| Crystal | Space group | Case | Functional | Site-averaged σ_iso(²⁷Al) [ppm] | Intersite spread of the ²⁷Al chemical shielding σ [ppm] |
|---|---|---|---|---|---|
| rhombohedral Al2S3 (aluminum sulfide) | R-3c | element: Al | r2SCAN-L | 589 | 0 |